| formula | symmetry | system | theory | density of states within about 0.4 eV of the Fermi level [states/eV per atom] |
|---|---|---|---|---|
| InAlBAs3 | P3m1 | - | PBE+D3 | 0.068 |
| B2 AuZn | Pm3̄m, #221 | indium substituting for gold (In_Au), 25% In doping | PBE | 0.281 |